Simulation summary

## Ba2ZnAl4Ge3 [P-4m2]
r²SCAN results
Im ε_inter at ħω = 0.5 eV: 36
Im ε_inter at ħω = 0.75 eV: 35
Im ε_inter at ħω = 1 eV: 30
Im ε_inter at ħω = 1.25 eV: 29
Im ε_inter at ħω = 1.5 eV: 24
Im ε_inter at ħω = 2 eV: 22